Simulation summary

compound	system	theory	remark	result
bond scission of adsorbed BOH that gives OH* and B* on molybdenum (110)	-	harmonic transition-state theory on r²SCAN+rVV10//rev-vdW-DF2	the same calculation in rev-vdW-DF2 missed its lab check on barriers	log10 of the forward rate constant in s⁻¹ at 200 °C -2.0; log10 of the forward rate constant in s⁻¹ at 300 °C 0.4; log10 of the forward rate constant in s⁻¹ at 400 °C 2.1; lg(k_rev/s⁻¹) at 300 °C, site-normalised, unit coverages 0.5
conversion of the ring substituent C(C)(CH2) to C(C)(CH) in adsorbed cyclo[C(C(C)(CH2))CCC(CH3)(O)CHCH] by O*, with formation of OH*, on Ru(10-11)	-	harmonic transition-state theory on optB88-vdW//rev-vdW-DF2	the same calculation in rev-vdW-DF2 missed its lab check on barriers	log10 k_fwd (s⁻¹ per site, unit coverages) at 200 °C -5.1; log10 k_fwd (s⁻¹ per site, unit coverages) at 300 °C -1.9; log10 k_fwd (s⁻¹ per site, unit coverages) at 400 °C 0.4; lg(k_rev/s⁻¹) at 300 °C, site-normalised, unit coverages 3.9
SiHN(C(CH3)(NCH3))(CH3)* → Me-amd* + SiH* on the Rh(111) surface	Me-amd: N,N'-dimethylacetamidinate	harmonic transition-state theory on optB88-vdW//rev-vdW-DF2	the same calculation in rev-vdW-DF2 missed its lab check on barriers	log10 of the forward rate constant in s⁻¹ at 200 °C 10.8; log10 of the forward rate constant in s⁻¹ at 300 °C 11.2; log10 of the forward rate constant in s⁻¹ at 400 °C 11.5; lg(k_rev/s⁻¹) at 300 °C, site-normalised, unit coverages 9.3
H-elimination step cyclo[CH(CH3)CH2CH2CH2CH2]* → cyclo[C(CH3)CH2CH2CH2CH2]* + H* on an Ir(111) slab	-	harmonic transition-state theory on RPBE//rev-vdW-DF2	the reactant is unbound in this method, so this means little	log10 of the forward rate constant in s⁻¹ at 200 °C 1.1; log10 of the forward rate constant in s⁻¹ at 300 °C 3.1; log10 of the forward rate constant in s⁻¹ at 400 °C 4.5